La$_{2}$MnO$_{2}$Se$_{2}$ (space group Cmc2$_{1}$) by r2SCAN and HSE06 → strongest infrared line wavenumber 303 cm⁻¹, I$_{IR}$ of the strongest band 1215 km/mol, sum of infrared (IR) band intensities 4904 km/mol, wavenumber of the highest-lying longitudinal polar phonon 552 cm⁻¹
In$_{6}$WO$_{12}$ (space group R$\bar{3}$) by r2SCAN → strongest infrared line wavenumber 300 cm⁻¹, I$_{IR}$ of the strongest band 4322 km/mol, sum of infrared (IR) band intensities 18848 km/mol, wavenumber of the highest-lying longitudinal polar phonon 698 cm⁻¹
La$_{6}$TeO$_{12}$ (space group R$\bar{3}$) by r2SCAN → strongest infrared line wavenumber 319 cm⁻¹, I$_{IR}$ of the strongest band 5435 km/mol, sum of infrared (IR) band intensities 16822 km/mol, wavenumber of the highest-lying longitudinal polar phonon 635 cm⁻¹
InSbSe3 (space group Pnma) by r2SCAN+rVV10 and r2SCAN → strongest infrared line wavenumber 86 cm⁻¹, I$_{IR}$ of the strongest band 393 km/mol, sum of infrared (IR) band intensities 1674 km/mol, wavenumber of the highest-lying longitudinal polar phonon 223 cm⁻¹